Calculated properties

- Be2Zr in P6/mmm, #191, (11-20) surface, slab thickness = 9.5 Å: HISS workfunction 4.00 eV
- TiNb15 in Pm-3m, neutral Nb vacancy (site 4 of 4), 32-atom cell, Nb-rich: r2SCAN defect formation enthalpy ΔHf 2.63 eV
- Pd2Ge in I4/mmm, #139: LDA near-Fermi-level density of states (DOS, window half-width ≈ 0.2 eV) 0.321 states/eV per atom, Fermi-surface average of vF 8.566 10⁵ m/s
- VMn3Te8 in R-3m, #166, atomically thin sheet, 1-layer slab: HSE06 near-Fermi-level density of states (DOS, window half-width ≈ 0.2 eV) 0.249 states/eV per atom, spin polarisation near the Fermi level 58.76 %, maximum spin magnetic moment on a single atom 3.914 μ_B
- TaMo2CrN2 in P4mm, neutral Cr vacancy, 24-atom cell, from the pure elements: r2SCAN defect formation enthalpy ΔHf 1.22 eV
- Sc4C2SbP in P-6m2, #187: HSE06 near-Fermi-level density of states (DOS, window half-width ≈ 0.4 eV) 0.175 states/eV per atom
- NbVMo3 in Cmcm, #63: SG4 near-Fermi-level density of states (DOS, window half-width ≈ 0.2 eV) 0.563 states/eV per atom
- PaO2 in Fm-3m: HSE06 near-Fermi-level density of states (DOS, window half-width ≈ 0.4 eV) 0.498 states/eV per atom
- dicalcium stannate (Ca2SnO4) in Imma, #74, gallium-for-tin substitution (Ga_Sn), sublattice concentration 1/4: SevenNet-0 (machine-learned potential) substitution energy 1.38 eV
- Y4PtZn2Al in R-3m, #166, (11-20) surface, slab thickness = 7.5 Å: r2SCAN+SOC (remark: doubtful: it includes the strain energy of another functional's geometry) surface energy γ 1.15 J m⁻²
- YRh2As2 in P4/nmm, #129, (100) surface, slab thickness = 6.2 Å: r2SCAN+SOC (remark: doubtful: it includes the strain energy of another functional's geometry) surface energy γ 1.11 J m⁻²
- Ba2Mg3In4Al in P-4m2: HSE03 near-Fermi-level density of states (DOS, window half-width ≈ 0.4 eV) 0.395 states/eV per atom
- WMo3Se8 in P-6m2: HSE06+D3(BJ) computed largest eigenvalue gap in the neighborhood of the Fermi level 1.119 eV, computed HOMO-LUMO gap 1.119 eV
- LaCu2GaSn in P4/nmm, #129, (100) surface, slab thickness = 4.4 Å: r2SCAN+SOC near-Fermi-level density of states (DOS, window half-width ≈ 0.2 eV) 0.812 states/eV per atom
- CoPt4, (10-11)-oriented film, ~7 Å thick ({733} of the parent cubic lattice), outermost Pt replaced by Pd: PBEsol average distance from each atom to its closest neighbor 2.579 Å, thickness between the outermost atoms 6.624 Å, shortest interatomic distance between a substituted site and the remainder of the film 2.552 Å
- ordered Cs2Rb0.5K0.5Sb in P-6m2, #187, neutral antimony vacancy (V_Sb) (next to 8 Cs and 3 K), 32-atom simulation cell, with respect to the elemental phases: MACE-MPA-0 (machine-learned potential) defect formation enthalpy ΔHf 2.09 eV
- FeNiTe in P-3m1, #164: HSE06+D3(BJ) computed bandgap energy 0.00 eV
- ordered Ta2Ge0.5Si0.5, (101)-oriented film, approximately 8 Å thick, with Ti on the outermost Ge sites: HSE06 computed bandgap energy 0.00 eV
- Ti3Sn in Pm-3n, #223, antimony-for-tin substitution (Sb_Sn), sublattice concentration 1/8: MS-B86bl near-Fermi-level density of states (DOS, window half-width ≈ 0.4 eV) 1.444 states/eV per atom
- Sc6AsP2Sb3 in C2/m, #12, neutral antimony-on-phosphorus antisite defect (Sb_P), supercell size: 36 atoms: PBEsol near-Fermi-level density of states (DOS, window half-width ≈ 0.4 eV) 0.268 states/eV per atom
- Y8SnSb3Te4 in R-3m, #166, neutral tellurium-on-antimony antisite defect (Te_Sb), 32-atom simulation cell, with respect to the elemental phases: LDA (remark: doubtful: it includes the strain energy of another functional's geometry) defect formation enthalpy ΔHf -0.29 eV
- NiPt in P3m1, (11-20) surface, 5.3 Å film: r2SCAN near-Fermi-level density of states (DOS, window half-width ≈ 0.2 eV) 0.610 states/eV per atom, spin polarisation near the Fermi level -38.56 %, maximum spin magnetic moment on a single atom 1.276 μ_B
- dicalcium cuprate (Ca2CuO3) in Immm, #71, zirconium-for-copper substitution (Zr_Cu), Zr doping level: 11.1%: LDA near-Fermi-level density of states (DOS, window half-width ≈ 0.4 eV) 0.201 states/eV per atom
- barium manganese tetrafluoride (BaMnF4) in Cmc21, #36, (010) surface, slab thickness = 7.5 Å: PBEsol (remark: not the ground state) surface energy γ 0.30 J m⁻²